orthorhombic Mn₂STe (space group Pmn2₁, orthorhombic), at a pressure of 1.5 GPa / HSE06 / magnetic moment: 2.50 Bohr magnetons per atom